Calculated properties

F interstitial migration in RuTi (Pm-3m) was studied in r²SCAN (remark: not checked against measurements), where its migration barrier for diffusion in three dimensions (without zero-point energy) equals 0.64 eV and its migration barrier for diffusion in three dimensions (with zero-point energy) equals 0.64 eV.

I interstitial migration in RhAl (Pm-3m) was studied in RPBE on rescaled r²SCAN geometries (remark: not checked against measurements; the small cell strains the interstitial, raising its energy; the small cell strains the saddle, raising its energy), where its migration barrier for diffusion in three dimensions (without zero-point energy) equals 0.66 eV and its migration barrier for diffusion in three dimensions (with zero-point energy from r2SCAN) equals 0.65 eV.

Within RPBE on rescaled r²SCAN geometries, Br interstitial migration in TiAlN₂ (I4₁/amd) (stable configuration: substitutional Br on the N sublattice plus the ejected N atom) (remark: not checked against measurements; the small cell strains the interstitial, raising its energy; the small cell strains the saddle, raising its energy; a lower path may have been missed) is found to have a migration barrier for diffusion in three dimensions (without zero-point energy) of 4.14 eV and a migration barrier for diffusion in three dimensions (with zero-point energy from r2SCAN) of 4.13 eV.